revPBE+D3(BJ) gives the (100) surface of Si3C2Ge [I-4m2] (8.2 Å film) a density of states within about 0.2 eV of the Fermi level of 0.180 states/eV per atom.

DFT-r2SCAN predicts that TiB [Pnma] has a density of states within about 0.2 eV of the Fermi level of 0.450 states/eV per atom.

DFT-PBE predicts that the (11-20) AgAu surface [P-6m2] (10.2 Å film) (remark: doubtful) has a density of states within about 0.2 eV of the Fermi level of 0.333 states/eV per atom.

PBEsol+D3(BJ) gives the (0001) hcp elemental cadmium surface (10.6 Å film) (remark: doubtful) a density of states within about 0.2 eV of the Fermi level of 0.225 states/eV per atom.

DFT-PBEsol gives the (100) ordered TiSi₀.₅Ge₁.₅ surface [C2] (4.3 Å film) a density of states within about 0.2 eV of the Fermi level of 0.791 states/eV per atom.

DFT-PBEsol predicts that the (010) surface of TiSi [Cmmm] (8.3 Å film) has a density of states within about 0.2 eV of the Fermi level of 0.850 states/eV per atom.

DFT-r2SCAN predicts that Cd₄RbAs₃ [R-3m] (remark: doubtful) has a density of states within about 0.2 eV of the Fermi level of 0.020 states/eV per atom.

DFT-r2SCAN predicts that Ni₂HfSi₂ [I4/mmm] has a density of states within about 0.2 eV of the Fermi level of 0.486 states/eV per atom.